Computed values

Formula  Space group  Method  Result
LiIrS₂  No. 166  vdW-DF-cx  cell volume per atom 16.0 A^3/atom
MgBeSe2  P-4m2  r2SCAN  cell volume per atom 21.5 A^3/atom
Cs₂RuClBr₅  No. 107  PBEsol+SOC  total magnetic moment per atom 0.22 Bohr magnetons per atom
HfZr₅C  No. 8  r2SCAN  nearest-neighbor distance averaged over Hf atoms 2.246 angstrom; nearest-neighbor distance averaged over Zr atoms 2.282 angstrom